clean W(110) vs. amorphous SiO2 with 4.1 OH/nm², initial uptake of HfCl4 after the inhibitor 1,3-diisopropylimidazol-2-ylidene (100 Pa; a layer with a one-molecule gap in each cell wherever it stays, which leaves SiO2 with none), precursor partial pressure 10 Pa | transition-state theory on optB88-vdW//r2SCAN+rVV10 (no better than guessing on published processes) (remark: r2SCAN+rVV10 missed its lab check on sticking probabilities; first steps on ideal surfaces, not a film's selectivity; one patch of a glass that a learned potential made; the slab has a lower form; this approach missed its lab check on selectivity; uptake on SiO2 may be too high; uptake on W(110) may be too high) | base-10 logarithm of the uptake rate on W(110) relative to SiO2 at 150 °C: 0.0 | base-10 logarithm of the uptake rate on W(110) relative to SiO2 at 250 °C: 0.0 | base-10 logarithm of the uptake rate on W(110) relative to SiO2 at 350 °C: 0.1